First-principles data

A neutral Ag-on-Al antisite (site 1 of 3) in Ba2Ag3ZnAl4 (space group P-4m2) (40-atom cell, from the pure elements) was studied in PET-MAD-S 1.6 (machine-learned potential), where its formation energy E_f equals 0.35 eV.
Within HSE06, a neutral Pt vacancy (next to 6 Se) in a sheet of VPt2SSe5 (27-atom cell) is found to have a computed width of the largest electronic gap close to E_F of 1.073 eV, a computed E_gap (HOMO-LUMO) of 1.073 eV, a total spin magnetic moment of the cell of 3 μB and a maximum spin magnetic moment on a single atom of 1.361 μB.
A freestanding sheet of VMn3Te8 (space group #166) (2 layers thick) was studied in r²SCAN+rVV10, where its average distance from each atom to its closest neighbor equals 2.700 Å, its thickness excluding van der Waals radii equals 9.718 Å and its average spacing between neighboring layers equals 6.525 Å.
Within HSE06, a V(P) (q = 0) center (next to 1 B) in Ga3Al2B3P8 (space group #16) (supercell of 32 atoms) is found to have a computed width of the largest electronic gap close to E_F of 0.742 eV and a computed E_gap (HOMO-LUMO) of 0.000 eV.
The (110) surface of Rh4Pt (space group I4/m) (8.5 Å film) was studied in PBEsol, where its computed E_g equals 0.00 eV.
Within PET-MAD-S 1.6 (machine-learned potential), a neutral Bi vacancy in Nb3Bi (space group Pm-3n) (32-atom cell, Bi-rich) is found to have a formation energy E_f of 3.64 eV.
Within r2SCAN, CoNi2Cu(11-20) surface (space group #166) (7.4-Å-thick slab) is found to have a vacuum work function of 4.30 eV.
Within HSE06, Ru4IrNiAl4 (space group P4mm) is found to have a mean density of states in a window of roughly ±0.4 eV centred on E_F of 0.498 states/eV per atom.
A V(Si) (q = 0) center (site 3 of 6) in Si5C (space group #115) (supercell size: 48 atoms, chemical potential limit: C-rich) was studied in TM (remark: doubtful: it includes the strain energy of another functional's geometry), where its formation energy E_f equals 2.28 eV.
Within HSE06, Sc substituting for Ti in Ti2GaC MAX phase (space group P63/mmc) (1 in 16) is found to have a mean density of states in a window of roughly ±0.4 eV centred on E_F of 0.285 states/eV per atom.
A P(Ge) center in SrMgGe (space group #62) (site fraction 1/8) was studied in r2SCAN, where its cell length a equals 7.744 Å, its b equals 4.545 Å, its lattice constant c equals 8.778 Å, its mean distance between the dopant and its 9 nearest neighbours equals 3.133 Å and its relative change in volume per atom equals -0.090 %.
The (010) surface of Ba2PtSi (space group Amm2) (7.5 Å film) was studied in SG4, where its mean density of states in a window of roughly ±0.2 eV centred on E_F equals 0.954 states/eV per atom.
Within r²SCAN+SOC, a V(Sb) (q = 0) center in ZrRh8Sb2 (space group #71) (33-atom supercell, elemental reference states) is found to have a formation energy E_f of 4.06 eV.
Within SOGGA, MgCdSeTe (space group #24) is found to have a computed width of the largest electronic gap close to E_F of 1.181 eV and a computed E_gap (HOMO-LUMO) of 1.181 eV.
Within HSE06, VWAs8 (space group #5) (remark: doubtful: it includes the strain energy of another functional's geometry) is found to have an E_form of -0.08 eV atom⁻¹.
A neutral Cu-on-Se antisite in Cs4KCuO2Se (space group P4/mmm) (36-atom cell) was studied in r2SCAN, where its average outward displacement of the defect's nearest neighbors equals 0.125 Å and its largest displacement of a host atom equals 0.155 Å.